Computed values

When Sr4Bi2Se (I4/mmm) is calculated with r2SCAN, the average electron effective mass is 0.09 m_e.